Computed values

Q: What does scalar-relativistic r2SCAN give for an isolated neutral As–Pd atom pair (lowest of the calculated electronic states)?
A: The energy of the next electron configuration found above the lowest (1.3 Å apart) is 0.47 eV, the energy of the next electron configuration found above the lowest (1.4 Å apart) is 0.20 eV, the energy of the next electron configuration found above the lowest (1.5 Å apart) is 0.03 eV, the energy of the next electron configuration found above the lowest (1.6 Å apart) is 0.06 eV, the energy of the next electron configuration found above the lowest (1.8 Å apart) is 0.07 eV and the energy of the next electron configuration found above the lowest (2 Å apart) is 0.05 eV.

Q: What does scalar-relativistic r2SCAN give for an isolated neutral K–Te atom pair (lowest of the calculated electronic states)?
A: The energy of the next electron configuration found above the lowest (0.3 Å apart) is 0.58 eV, the energy of the next electron configuration found above the lowest (0.35 Å apart) is 0.82 eV, the energy of the next electron configuration found above the lowest (0.4 Å apart) is 0.10 eV, the energy of the next electron configuration found above the lowest (0.45 Å apart) is 0.59 eV, the energy of the next electron configuration found above the lowest (0.5 Å apart) is 0.78 eV and the energy of the next electron configuration found above the lowest (0.6 Å apart) is 0.38 eV.

Q: What does scalar-relativistic r2SCAN give for an isolated neutral Ca–La atom pair (lowest of the calculated electronic states)?
A: The energy of the next electron configuration found above the lowest (2.4 Å apart) is 0.02 eV, the energy of the next electron configuration found above the lowest (2.6 Å apart) is 0.07 eV and the energy of the next electron configuration found above the lowest (2.8 Å apart) is 0.09 eV.

Task: estimate the scalar-relativistic r2SCAN result for an isolated neutral Br–Ru atom pair (lowest of the calculated electronic states).
Answer: energy of the next electron configuration found above the lowest (1.3 Å apart) 0.12 eV, energy of the next electron configuration found above the lowest (1.4 Å apart) 0.20 eV, energy of the next electron configuration found above the lowest (1.5 Å apart) 0.20 eV, energy of the next electron configuration found above the lowest (1.6 Å apart) 0.57 eV, energy of the next electron configuration found above the lowest (1.8 Å apart) 0.61 eV and energy of the next electron configuration found above the lowest (2 Å apart) 0.29 eV